When the (0 0 1) face of Zr2N (#136) (4.9 Å film) is calculated with vdW-DF-cx, the work function Φ is 3.52 eV.
We ran DFT-PBE on HfTiSi4 (Pm) and found that its average DOS within approximately ±0.4 eV of the Fermi level is 0.269 states/eV per atom.